Simulation summary

compound & symmetry & system & functional & result \\
\hline
MoAu₄ & C2/m, no. 12 & +2% isotropic strain within the (010) plane & rMS-RPBEl & electronic DOS in a window of about ±0.4 eV centered on the Fermi energy 0.891 states/eV per atom; max. atomic spin moment m_s 0.141 μB \\
Cd2Ga2Sn3 & P-1 & P-1 order with 50% unlike pairs & DFT (PBEsol) & electronic DOS in a window of about ±0.4 eV centered on the Fermi energy 0.426 states/eV per atom \\